Calculated properties

Task: estimate the optB88-vdW//rev-vdW-DF2 result for CCCCC* → CCC* + C2* on Al/Ir-terminated IrAl(110) (remark: not checked against measurements).
Answer: reaction energy E_rxn, non-interacting separate adsorbates -0.07 eV

Task: estimate the PBE0-D3(BJ)/SMD//B3LYP-D4 result for the breaking of the silicon-silicon bond in SiHF2-SiH3 (a molecular model of silicon) by the F⁻ ion in water (3 further explicit waters, etchant at 1 mol/L, an alternative to the lowest path found, associative path) (remark: this method missed its lab check).
Answer: largest free energy barrier at 25 °C measured from the reactants or any preceding minimum 77.9 kJ/mol